Calculations on KTlSi (P-6m2) with PBEsol+D3(BJ) yield a formation energy of 0.09 eV/atom.

With PET-MAD-S 1.6 (machine-learned potential), we obtain for tetragonal ordered Cs1.5Rb0.5Se (P-4m2) a formation energy of -1.28 eV/atom.